First-principles data

Cu native-oxide surrogate, Cu₂O(100) with 5.6 bridging OH per square nanometer, reaction AlMe3 → C3H8Al* + H* (by C-H scission; AlMe3 = trimethylaluminium), cell footprint 1.43 nm²; optB88-vdW//r2SCAN+rVV10 (remark: r2SCAN+rVV10 missed its lab check on barriers; a lower path may exist); surface reaction barrier starting from the adsorbed state: 1.47 eV; ΔE‡ relative to the separated reactants: 0.17 eV